Within DFT-r2SCAN, RuRh3 (P4/mmm) is found to have a ρλ perpendicular to the c-axis of 3.553 10⁻¹⁶ Ω m² and a ρλ product along [001] of 4.497 10⁻¹⁶ Ω m².

In2Al3As2Sb3 (R3m) was studied in DFT-r2SCAN (remark: doubtful: the gap is so narrow that the bands may be crossed or inverted), where its calculated smallest direct gap equals 0.027 eV.

CuPdIn (#12) was studied in DFT-HSE06, where its volume equals 16.0 Å^3/atom.

Y2AuIn (#123) was studied in DFT-PBEsol (remark: doubtful), where its mean Fermi speed equals 4.272 10⁵ m/s.

CdSe (#136) (sheared by +2.4% between the [110] and [001] axes) was studied in DFT-PBEsol, where its lowest zone-centre optic mode frequency (negative when imaginary) equals 12.71 cm-1.

Within DFT-PBEsol, Mg4RhAu (#123) (at the lattice parameters of Mg4RhCu) is found to have a ρλ product along [001] of 18.21 10⁻¹⁶ Ω m².

CsLuO2 (#194) was studied in DFT-PBEsol, where its bulk modulus B equals 92 GPa.

Rb2CaCd2Te4 (#12) was studied in DFT-r2SCAN, where its volume equals 36.8 Å^3/atom.

TaW3 (#129) was studied in DFT-PBEsol, where its volume equals 16.1 Å^3/atom.

Within r2SCAN+SOC, Sc2CSb (P63/mmc) is found to have a DOS near EF (about ±0.2 eV) of 0.286 states/eV per atom.

NbCoSi (#216) was studied in rSCAN, where its volume equals 14.6 Å^3/atom.

Ca3SeC3 (#187) (-1.5% strain applied along the [0001] axis) was studied in SevenNet-l3i5 (machine-learned potential), where its E_strain equals 1.417 meV per atom and its uniaxial stress σ (positive in tension) equals -1.573 GPa.

Ta2Mn2IrRh3 (#69) was studied in PET-OMat-S (machine-learned potential), where its E_form equals -0.47 eV per atom.

Within vdW-DF3-opt1, TaNbSi (#69) is found to have a DOS near EF (about ±0.2 eV) of 0.639 states/eV per atom.

Within LDA (VWN), Ti2TaGe (#225) (at the lattice parameters of Ti2TaSn) is found to have a DOS near EF (about ±0.2 eV) of 0.815 states/eV per atom and a mean Fermi speed of 3.071 10⁵ m/s.

Within PET-OMAD-S (machine-learned potential), half-Heusler TaPtGa is found to have a bulk modulus B of 183 GPa.

Lu2CuO4 (#64) was studied in LDA+SOC, where its DOS near EF (about ±0.4 eV) equals 0.161 states/eV per atom.

Sr2Ga2Al2TeS7 (#8) was studied in GLLB-SC, where its calculated electronic band gap equals 4.57 eV.

HfSc2Cu3Al6 (#12) was studied in DFT-r2SCAN, where its DOS near EF (about ±0.4 eV) equals 0.419 states/eV per atom, its highest Γ-point phonon frequency of the simulation cell equals 385.4 cm-1 and its mixing energy relative to HfCuAl2 and ScCuAl2 in the P4/mmm structure equals -4.142 meV per atom.

Ta2Mn3Si (#166) was studied in r2SCAN+rVV10, where its net magnetic moment μ equals 0.64 μB per atom.

Within PET-MAD-S 1.6 (machine-learned potential), CsCl-type BaTe is found to have a mean phonon thermal conductivity κph at a temperature of 300 K of 2.119 W/mK and an average lattice thermal conductivity of the isotopically pure crystal at room temperature of 2.132 W/mK.

Within revTPSS, Hf3Pt2Au (P4/mmm) is found to have a DOS near EF (about ±0.2 eV) of 0.842 states/eV per atom.

MgCd2STe2 (I-4m2) was studied in PET-OMAD-S (machine-learned potential), where its volume equals 30.5 Å^3/atom.

PbSiO4 (C2221) was studied in DFT-PBEsol, where its calculated smallest direct gap equals 1.659 eV.